Computed values

- normal-density amorphous SiO2 generated by bond switching, one N2 molecule: PBE0-D3(BJ) on r2SCAN+rVV10 geometries (remark: the same calculation in r2SCAN+rVV10 missed its lab check on average over such films; the glass is a bond-switching model; in some cells the top is approximate, as no saddle converged) median permeation activation energy E_P (5 cells, maximum along the most favorable pathway through the glass, measured from the free gas) 0.82 eV, diffusion energy barrier ΔE_diff (top of the easiest pathway through the glass, with the lowest-energy site as zero), median value for 5 cells 1.04 eV
- Si32P4O74 supercell representing PSG with Si/P = 8, one CO2 molecule, at one cell's bottleneck, in a ring of 12 Si and 12 O atoms, centred 2.03 Å from the nearest atom of the undisturbed glass, closest contact C to O 2.42 Å: r2SCAN+rVV10 (remark: not checked against measurements; the glass is a bond-switching model) permeation activation energy E_P (maximum along the most favorable pathway through the glass, measured from the free gas) 0.51 eV, diffusion barrier (highest point on the lowest-barrier path through the glass, relative to the lowest-energy site) 1.00 eV, zero-point vibrational energy correction to the permeation barrier height 0.04 eV
- amorphous SiBCN with 8 at.% H (Si28B24N54C8H10 model), one N2 molecule, at one cell's bottleneck, in a ring of 5 Si, 2 B and 7 N atoms, centred 1.59 Å from the nearest atom of the undisturbed glass, closest contact N to H 1.93 Å: rev-vdW-DF2 on r2SCAN+rVV10 geometries (remark: not checked against measurements; the glass is a bond-switching model; for the intact gas, which may also react with the glass) permeation activation energy E_P (maximum along the most favorable pathway through the glass, measured from the free gas) 1.39 eV, diffusion barrier (highest point on the lowest-barrier path through the glass, relative to the lowest-energy site) 1.75 eV
- amorphous SiO2 (OH/Si = 1/6, modeled as Si36O75H6), one H2 molecule: r2SCAN+rVV10 (remark: not checked against measurements; the glass is a bond-switching model) median permeation activation energy E_P (5 cells, maximum along the most favorable pathway through the glass, measured from the free gas) 0.30 eV, permeation barrier height ΔE‡ + ΔZPE (highest point of the easiest path through the glass minus the free gas, median of 5 cells) 0.43 eV, diffusion energy barrier ΔE_diff (top of the easiest pathway through the glass, with the lowest-energy site as zero), median value for 5 cells 0.44 eV, ZPE-corrected diffusion barrier (highest point on the lowest-barrier path through the glass, relative to the most stable site, median of 5 cells) 0.52 eV